Simulation summary

Calculations on a (110) slab of PbKF2Br (space group Cmcm, #63) (10.8 Å thick) with optB86b-vdW (remark: doubtful: it includes the strain energy of another functional's geometry) yield a surface formation energy of 0.38 J/m2.
With PBEsol, we obtain for a neutral In antisite on the Sb site (4-fold site) in In6Ag2Au5Sb2 (space group P1, #1) (supercell size: 30 atoms, reference: pure elements) a ΔE_f of -0.34 eV.
With PBEsol, we obtain for the (110) surface of Sr2Ta2O7 (space group C2/m) (11.2 Å film) an EA of 2.05 eV.
Calculations on a Ga-on-Co substitution in AlCu6Co (space group Pmmm, #47) (substituted fraction x = 1/4) with r²SCAN yield an electronic density of states near the Fermi level (within about 0.4 eV) of 0.328 states/eV per atom, an electron spin polarization in an energy window around E_F of -2.33 %, a M_tot per cell of 2.145 Bohr magnetons and a largest local spin magnetic moment μ_spin of 1.928 Bohr magnetons.
Calculations on NiCo7 (space group Fm-3m, #225) with r2SCAN+rVV10 yield an electronic density of states near the Fermi level (within about 0.4 eV) of 0.864 states/eV per atom, an electron spin polarization in an energy window around E_F of -70.60 % and a largest local spin magnetic moment μ_spin of 1.944 Bohr magnetons.
Calculations on B4As3P (space group P63mc, #186) with HSE06 yield a V/N of 13.0 Å³ per atom.
Calculations on lithium aluminum diselenide (LiAlSe2) (space group I-42d, #122) with PBEsol yield a reciprocal of the direction-averaged inverse hole effective mass of 0.536 m_e.
With r²SCAN, we obtain for a Cd-on-Bi substitution (3-fold site) in pilsenite (Bi4Te3) (space group R-3m, #166) (substituted fraction x = 1/16) a computed E_LUMO − E_HOMO of 0.000 eV.
Calculations on Al8PtNiCo4Ru2 (space group I4/mmm, #139) with LDA yield a V/N of 11.9 Å³ per atom.
Calculations on a (001) slab of SnGe2 (space group I41/amd, #141) (18.0 Å layer with hydrogen surface passivation) with HSE06 yield a computed min. direct gap of 0.498 eV.
With GFN1-xTB (tight binding), we obtain for In5As3PSb (space group P1, #1) a V/N of 28.8 Å³ per atom.
Calculations on a neutral Al antisite on the As site in AlGa3P2As2 (space group Cmm2, #35) (supercell size: 32 atoms, reference: pure elements) with PBEsol yield a ΔE_f of 3.00 eV.
Calculations on VFe4S4 (space group I4/m) with PBEsol yield a mass density of 5.926 g/cm^3, a mean nearest-neighbour distance of 2.211 Å, a unit cell dimension a of 8.259 Å, a c lattice constant of 3.308 Å, an average bond length from V to its 7 closest atoms of 2.391 Å and an average bond length from Fe to its 7 closest atoms of 2.370 Å.
With PBEsol, we obtain for a Ga-on-vanadium substitution (site 4 of 4) in vanadium(IV) oxyfluoride (VOF2) (space group P1, #1) (substituted fraction x = 1/12) a M_tot per cell of 10 Bohr magnetons and a largest local spin magnetic moment μ_spin of 1.160 Bohr magnetons.
With r2SCAN+D3(BJ)-ATM, we obtain for a W-on-Ag substitution in silver tetracyanoborate (AgBC4N4) (space group P-43m, #215) (substituted fraction x = 1/4) a M_tot per cell of 1 Bohr magnetons and a largest local spin magnetic moment μ_spin of 0.142 Bohr magnetons.
With PBEsol, we obtain for the (101) surface of W2Co (space group I4/mcm) (5.5 Å film) a surface formation energy of 3.74 J/m2.
Calculations on ferrous selenate (FeSeO4) (space group Pmn21, #31) with r²SCAN (remark: not the ground state) yield a V/N of 12.0 Å³ per atom.
With r²SCAN, we obtain for a C-on-O substitution (6-fold site) in Nb2SrBa3O9 (space group P-3m1, #164) (substituted fraction x = 1/18) a M_tot per cell of 2 Bohr magnetons.
Calculations on Zr2CoGa (space group P21/m) with PBEsol yield a formation energy of -0.49 eV per atom.
Calculations on Ga2AgPt2 (space group P4/mbm, #127) with r2SCAN+SOC yield a V/N of 15.7 Å³ per atom.
Calculations on a (10-10) slab of Pt2IrY3Mg3 (space group P-62m, #189) (18.9 Å thick) with HISS yield an electron work function of 3.10 eV.
With LDA, we obtain for the (001) surface of SrGeSe3 (space group C2/m) (9.4 Å film) (remark: doubtful: it includes the strain energy of another functional's geometry) a surface formation energy of 0.31 J/m2.
With r²SCAN, we obtain for an Au-on-Cu substitution (5-fold site) in Cu3MgSr2As4 (space group C222, #21) (substituted fraction x = 1/9) a unit cell dimension a of 6.157 Å, a unit-cell parameter b of 6.192 Å, a c lattice constant of 10.50 Å, an average bond length at the dopant site (5 nearest neighbors) of 2.659 Å and a relative variation of the volume per atom of 1.827 %.
Calculations on a neutral missing B atom (next to 4 P) in Al3B3P4As2 (space group P3m1, #156) (48-atom host supercell) with LDA (remark: doubtful) yield a M_tot per cell of 0.332 Bohr magnetons and a largest local spin magnetic moment μ_spin of 0.067 Bohr magnetons.